With r2SCAN on r2SCAN+rVV10 geometries, we obtain for a surface N atom (bonded to 3 Ta, and to Hf of the adsorbate; level with the adsorbate-free surface's top heavy atom) beside the adsorbed product of the step N-H* + Hf(NMe2)4 → N-Hf(NMe2)3* + HNMe2 on θ-TaN(0001), with a full layer of NH in the places of the next N (surface coverage 1.12 nm⁻²) (remark: an idealized termination; the program warned about the relaxation's electronic state; the product may have lower forms) an atoms-in-molecules (AIM) charge on N in the ground state of -1.52 e and a q_Bader(N) with the core hole (hole charge included) of -1.32 e. Calculations on the reaction 2 Ni(PF3)4(g) + 27 Al(CH3)3(g) + 57/2 H2(g) → Ni2Al3(s) + 24 Al(CH3)2F(g) + 33 CH4(g) + 8 PH3(g) with r2SCAN+rVV10//rev-vdW-DF2 (remark: this method missed its lab check, putting depositions too far uphill) yield a reaction energy (electronic) of -45.35 eV, a reaction free energy at 200 °C with each gas at 1 bar of -47.22 eV, a reaction free energy at 300 °C with each gas at 1 bar of -48.21 eV and a reaction free energy at 400 °C with each gas at 1 bar of -49.06 eV. Calculations on the reaction Ir(MeCp)(chd)* → Ir(chd)* + (MeCp)* on Ir(100) (chd: 1,3-cyclohexadiene) with RPBE//rev-vdW-DF2 (remark: this method puts whole depositions too far uphill; an adsorbate's ring lies on the surface, and has nearly left its metal) yield an energy change of the surface reaction, each species adsorbed on its own of -1.43 eV. Calculations on OH⁻ attack in water that cleaves the Ge–O bond of Ge(OH)₃-OSiH₃ (a molecular model of SiGe oxide) (explicit solvation by 6 further H2O, 1 mol dm⁻³ etchant, by an associative mechanism) with ωB97M-V/SMD//B3LYP-D4 (remark: this method missed its lab check) yield a relative Gibbs energy of the pre-reactive complex (25 °C, separated reactants as zero) of -16.8 kJ mol⁻¹, a Gibbs free energy of the first transition state (Ge-O bond formation) relative to the separated reactants at 25 °C of 11.2 kJ mol⁻¹, a free energy of intermediate 1 (adduct) at 25 °C with respect to the separated reactants of 8.3 kJ mol⁻¹, a Gibbs free energy of the second intermediate (adduct) relative to the separated reactants at 25 °C of -30.3 kJ mol⁻¹, a G_rel of the 3rd TS (Ge-O bond-breaking step, T = 25 °C, zero at isolated reactants) of 2.5 kJ mol⁻¹ and a relative free energy of the product complex (PC) at 25 °C, with the sum of the isolated reactants set to zero of -19.1 kJ mol⁻¹. With rev-vdW-DF2//r2SCAN+rVV10, we obtain for the ligand transfer F* + AlCl(CH3)2 → Cl* + AlF(CH3)2, which hands Cl to a top Si atom (originally bonded to 3 N and 1 F) on β-Si3N4(0001) with 6.0 F and 6.0 NH per nm² (1.50 nm² cell) (remark: r2SCAN+rVV10 missed its lab check on barriers; a higher saddle may lie on the way) a forward activation barrier starting from the adsorbed reactant of 1.42 eV, a transition-state energy relative to the separated reactants of 0.67 eV and a largest cumulative energy rise from any state to a later one on the reaction and desorption pathway of 1.42 eV. Calculations on vacancy-compensated La-doped Pca2₁ ZrO₂, La on 6.25% of cation sites and vacancies on 1.56% of O sites ((001)-oriented film at -1% epitaxial strain, biaxial, one Zr₃₀La₂O₆₃ special quasirandom structure, uniform switching in which polar layers become spacers and vice versa) with HSE06 on r2SCAN+rVV10 geometries yield a theoretical E_gap (at the transition state) of 5.10 eV. Calculations on the gas-phase ligand exchange NbI5 + Al(CH3)2Cl → NbClI4 + Al(CH3)2I with collision-limit rate theory on r2SCAN-D4//ωB97X-D3(BJ) (remark: not checked against measurements; no saddle was found, and the real rate may be far lower; one step's saddle wasn't found in DFT) yield a log10 of an upper bound on the high-pressure-limit rate coefficient in cm³ molecule⁻¹ s⁻¹ at 100 °C of -9.8, a log10 of an upper bound on the high-pressure-limit rate coefficient in cm³ molecule⁻¹ s⁻¹ at 200 °C of -9.8, a log10 of an upper bound on the high-pressure-limit rate coefficient in cm³ molecule⁻¹ s⁻¹ at 300 °C of -9.7 and a log10 of an upper bound on the high-pressure-limit rate coefficient in cm³ molecule⁻¹ s⁻¹ at 400 °C of -9.6. Calculations on Zn₂SnO₄ (P₄₁₂₂), with 6.25% of O replaced by F (3.1 × 10^21 cm^-3) (periodic array of neutral dopants, site beside 3 Zn and 1 Sn, at the undoped r2SCAN lattice, site symmetry 1, no SOC) with HSE06 on r2SCAN geometries (remark: not checked against measurements; another form is close in energy, and other methods may prefer it) yield a doping-induced shift of the lowest sublevel of the split valence band edge of -0.046 eV, a lowest-sublevel spectral weight of the split valence band edge Ev of 44 %, a doping shift ΔEv of the second-lowest-energy component of the split VB edge of 0.052 eV and a share of the valence-band-edge spectral weight in the second-lowest split level of 30 %. With collision-limit rate theory on r2SCAN-D4//ωB97X-D3(BJ), we obtain for the gas-phase formation of Ru(NH₂)₃Cl and HCl from Ru(NH₂)₂Cl₂ and NH₃ by protonolysis (remark: the same calculation in ωB97M-V missed its lab check on rates; no saddle was found, and the real rate may be far lower; the pair may be trapped as a complex) a log10 of an upper bound on the high-pressure-limit rate coefficient in cm³ molecule⁻¹ s⁻¹ at 100 °C of -16.9, a log10 of an upper bound on the high-pressure-limit rate coefficient in cm³ molecule⁻¹ s⁻¹ at 200 °C of -15.4, a log10 of an upper bound on the high-pressure-limit rate coefficient in cm³ molecule⁻¹ s⁻¹ at 300 °C of -14.4 and a log10 of an upper bound on the high-pressure-limit rate coefficient in cm³ molecule⁻¹ s⁻¹ at 400 °C of -13.6. Calculations on an N atom (in C2H6N; bonded to 2 C, and to 2 Cu of the surface) of reacted Sn(NMe2)4 (split into C6H18N3Sn (on Cu) and C2H6N (on Cu)) on clean Cu(100) (surface coverage 0.99 nm⁻²) with PBEsol ΔSCF on r2SCAN+rVV10 geometries (remark: not checked against measurements; other products may be lower) yield a work-function-corrected N 1s binding energy shift (adsorbate-free surface Φ added) from N bonded to 2 C and Sn in tetrakis(dimethylamido)tin(IV) vapour of -0.96 eV. With HSE06, we obtain for Na_Mg-Va_Mg in rock salt magnesia (charge +1, spin 2, about C2v symmetry, nucleus: O with 4 Mg at 2.02 to 2.21 Å and 1 Na at 2.25 Å, with the most spin, mean of 2 alike) a smallest-magnitude principal value of the ¹⁷O hyperfine tensor of 18.4 MHz, a ¹⁷O principal hyperfine coupling constant (middle by magnitude) of 19.9 MHz, an oxygen-17 hyperfine interaction tensor eigenvalue farthest from zero of -69.3 MHz and a core contribution to the ¹⁷O Fermi contact term of 25.2 MHz. Calculations on the removal of one surface atom as ZrO2(g) on initially bare ZrN(100) after replacing 2.4 N per nm² with O (periodic surface cell, 0.84 nm² in area) with rev-vdW-DF2//r2SCAN+rVV10 (remark: not checked against measurements; an upper bound) yield a removal energy at the easiest site found, with any ligands taken from the surface of 10.21 eV. With PBEsol (partly with r2SCAN force constants) + T-matrix and Boltzmann transport, we obtain for a Ptᵢ center in wurtzite aluminum nitride (direction-averaged, at a neutral defect density of 1e20 cm^-3) (remark: the same calculation in r2SCAN missed its lab check) a lattice contribution to the thermal conductivity at 200 K of 79.9 W m-1 K-1, a lattice contribution to the thermal conductivity at 400 K of 61.9 W m-1 K-1 and a lattice contribution to the thermal conductivity at 600 K of 49.7 W m-1 K-1. Calculations on interstitial N in a stack of monoclinic HfO2(010) between Mo(110) electrodes with 5.6 more O per nm² (defect in the m-HfO₂ layer, 10.3 Å away from the electrode's terminating plane at interface 2, at a density of 9.4 × 10¹³ cm⁻²) with r2SCAN (remark: one site in one model; only one void was searched; not checked against measurements) yield a formation energy with the electron reservoir at the electrode Fermi level and N₂ molecules as the atomic reservoir of 3.30 eV. Calculations on the band of the symmetric Mo-N stretch of NH2 bonded to two Mo (one mode per cell) at the reacting site after the step NH3 → NH2* + H* (NH3 dissociates at a bond to H) on Mo(110) with a (2×1) half-layer of O in threefold hollows (computational cell 1.1 nm² in area) with PBEsol (remark: such values missed their lab check in r2SCAN+rVV10; the product may have lower forms) yield an ω_harm of 524 cm⁻¹. With ωB97M-V//ωB97X-D3(BJ), we obtain for the gas-phase ligand exchange WOF4 + BCl3 → WOClF3 + BCl2F an Eckart tunneling correction factor for the highest transition state at 100 °C of 1, an Eckart tunneling correction factor for the highest transition state at 200 °C of 1, an Eckart tunneling correction factor for the highest transition state at 300 °C of 1 and an Eckart tunneling correction factor for the highest transition state at 400 °C of 1. With r2SCAN+rVV10 with HSE06 band edges, we obtain for an I_Sb center in Al₂SbAs (P4̄m2) (ordered alloy, elemental reference states for all atomic chemical potentials) (remark: not checked against measurements) a formation energy (EF = Eg/2) of 1.04 eV and a favoured charge state with the Fermi energy at the middle of the band gap of 2 e. Calculations on an unsupported 6-cation-layer (010) slab cleaved from ferroelectric o-ZrO₂ (Pca21) (polar axis c, 2×1 cell, bare, doped with 2 N for O and 1 O vacancy per 54 Å² cell, dopants in the second cation layer) with one-shot HSE06 on r2SCAN+rVV10 orbitals and geometries (remark: not checked against measurements; the doped film is only metastable; the k-mesh can miss a band edge) yield an ionization energy (IE) on the side nearer the dopant atoms of 8.21 eV, a far-side ionization potential (IP) of 8.47 eV, an electron affinity of the surface near the dopants of 3.65 eV, a χ (surface far from the dopants) of 3.91 eV and a theoretical E_gap (counting any surface states) of 4.56 eV. With RPBE//rev-vdW-DF2, we obtain for Pt(CH₂CHCH₂)₂ on Si-terminated PtSi(011) (cell axes b < a < c) pre-covered with 17.7 Pt/nm² (slab area 1.58 × 10⁻¹⁴ cm² per cell) (remark: the same calculation in rev-vdW-DF2 missed its lab check on clean surfaces; the surface itself rearranges; it binds differently on the clean surface) an E_ads − E_ads(clean surface), positive if weaker of 0.90 eV. Calculations on one Mo atom adsorbed on the Au(111) slab with an applied equibiaxial tensile strain of 1.5% with transition-state theory on RPBE with r2SCAN+rVV10's prefactor (remark: not checked against measurements; the prefactor is assumed, and may be tenfold off) yield an adatom-surface atom exchange rate per path at 25 °C of 2e+08 s⁻¹, an adatom-surface atom exchange rate per path at 100 °C of 1.2e+09 s⁻¹, an adatom-surface atom exchange rate per path at 250 °C of 1e+10 s⁻¹ and an adatom-surface atom exchange rate per path at 400 °C of 3.3e+10 s⁻¹. Calculations on HF adsorbed on Si-terminated tetragonal MoSi2(112) precovered with 9.7 F per nm² (1.24 nm² cell) with RPBE//rev-vdW-DF2 (remark: the same calculation in rev-vdW-DF2 missed its lab check on clean surfaces; the surface itself rearranges; may include a further rebuilding of the surface) yield an adsorption energy E_ads (negative = bound) of -0.07 eV and an E_ads − E_ads(clean surface), positive if weaker of 0.02 eV. With r2SCAN ΔSCF on HSE06 geometries, we obtain for an O atom (bonded to 4 Hf at 2.09 to 2.26 Å; 2.1 Å from the defect's centre; 5.2 Å into the monoclinic HfO2 from the interface) at interstitial H (charge -1; 4.5 Å into the monoclinic HfO2 from the interface) in a stack of monoclinic HfO2(001) on amorphous SiO2 (remark: atoms' shifts narrowly missed their lab check; one small model of the interface) an O 1s binding energy shift with respect to the same atom without the defect of -0.61 eV. With HSE06, we obtain for interstitial C near the interface of SiO2 on the polar faces of 4H-SiC (model 3) (0.9 Å into the amorphous SiO2 from interface 1, the Si face, (0001), of 4H-SiC against SiO2, bonded to 1 C + 1 H at charge +2, bonded to 1 C + 1 H + 1 Si at charge -2) (remark: one site in one model; one charge is only metastable; the defect moves or rebonds away from this site; this method missed its lab check) an ε(-1/-2) − E_VBM, a-SiO₂ of 6.36 eV and a CTL (-1/-2) depth below the a-SiO₂ CBM of 1.11 eV. With r2SCAN, we obtain for GaSb (F-43m) with Y on 3.12% of the Ga sites (5.5×10²⁰ cm⁻³) (periodic array of neutral dopants, at the undoped r2SCAN+rVV10 lattice, site symmetry 3m, no spin-orbit coupling) (remark: not checked against measurements; another form is close in energy, and other methods may prefer it) a mean energy Ed − Ev of the Y-derived d level within the conduction band of 1.04 eV, a lower edge of the resonant Y d level in the CB with respect to the VBM of 0.84 eV, an upper edge of the Y d level in the conduction band relative to the VBM of 1.15 eV, an occupancy of the Y d level in the conduction band of 0.0 % and an Y-projected weight of the Y d resonance in the conduction band of 30 %. Calculations on an In atom (bonded to 6 O; to 5 O without the defect; 2.66 Å from the defect) at interstitial H (charge +1; as a hydroxyl; nearest metals In at 2.5 Å, In at 2.5 Å, In at 2.7 Å, Ga at 2.7 Å and Ga at 2.7 Å) in amorphous In-Ga oxide (In:Ga = 1:2) with HSE06 on r2SCAN geometries (remark: such values missed their lab check, which had only other elements; a learned potential made the glass) yield a QCC C_Q for In-115 of 316 MHz. With PBEsol, we obtain for a H monomer on Zr(0001) (remark: the same calculation in r2SCAN+rVV10 missed its lab check on barriers) a lowest hopping diffusion barrier of 0.309 eV. Calculations on B_Ge-Fᵢ in zinc blende SiGe (an ordered alloy, charge -1, spin 1/2, about Cs symmetry, nucleus: Si with 4 Ge at 2.36 to 2.41 Å, 2.36 Å from the atom with the most spin, mean of 2 alike) with HSE06 (remark: this charge is never the stable one; probably depends on the cell's size; the isotropic part lacks core polarization) yield a ²⁹Si principal hyperfine coupling constant (smallest in magnitude) of -73.2 MHz, an intermediate-magnitude principal value of the ²⁹Si hyperfine tensor of -73.8 MHz and a ²⁹Si principal hyperfine coupling constant of largest magnitude of -82.6 MHz. With transition-state theory with Eckart tunneling on CCSD(T)//ωB97X-D3(BJ), we obtain for the gas-phase formation of Ta(CH₃O)₂Cl₃ and HCl from Ta(CH₃O)Cl₄ and CH₃OH by protonolysis (remark: the same calculation in ωB97M-V missed its lab check on rates; overstated, as the saddle lies below the reactants; its basis overbinds saddles with such heavy atoms, so the barrier is probably too low) a log10(k∞/cm³ molecule⁻¹ s⁻¹) at 100 °C of -12.9, a log10(k∞/cm³ molecule⁻¹ s⁻¹) at 200 °C of -13.3, a log10(k∞/cm³ molecule⁻¹ s⁻¹) at 300 °C of -13.5 and a log10(k∞/cm³ molecule⁻¹ s⁻¹) at 400 °C of -13.6. With optB86b-vdW on r2SCAN geometries, we obtain for dissolved Cd in ZrB2 (P6/mmm) (rich limits set by the pure elements or spontaneous vacancies, ignoring other compounds) (remark: the same calculation in r2SCAN missed its lab check; may not be converged with the cell's size; this route is in doubt) an activation energy for Zr-vacancy-mediated diffusion at equilibrium under Zr-rich conditions, referenced to the most stable site of 11.31 eV and a Q (V_Zr mechanism, equilibrium, B-rich, from the most stable site) of 7.27 eV. With optB88-vdW on rev-vdW-DF2 geometries, we obtain for an ordered monolayer of the sulfonic acid C8H18O3S (R-SO3H → RSO3* + H*, R = octyl, H* on a surface anion) on clean RuO₂(110) surface (molecular coverage 3.4 nm⁻², 2 per periodic cell) (remark: this kind of calculation missed its lab check; r2SCAN+rVV10's magnetism here may be an artefact; such changes were mostly too negative; noisy by about 0.05 eV; without spin, though the layer may be magnetic) a work function change upon coating of -0.11 eV. Calculations on SiHI₂ on Ni/Si-terminated NiSi(111) with 1.9 Me-amd nm⁻² preadsorbed (1.54 nm² cell, Me-amd: N,N'-dimethylacetamidinate) with RPBE//rev-vdW-DF2 (remark: the same calculation in rev-vdW-DF2 missed its lab check on clean surfaces; the layer rearranges into a higher form than its reference, and a lower one may exist; an adsorbed state may be short-lived; the search may have missed a lower arrangement of the layer; the clean surface's cell may differ in width) yield an E_ads − E_ads(clean surface), positive if weaker of -0.10 eV. With r2SCAN+rVV10, we obtain for the etch step (*F)(*PH)GaF2 → the surface without it + GaF3(g) (GaF3 leaving; once the site has reacted with 3 HF) on bare GaP(110) (1.25 nm² cell) (remark: not checked against measurements) a ΔE to the separated products of 2.21 eV and a desorption energy of the volatile product of 2.15 eV.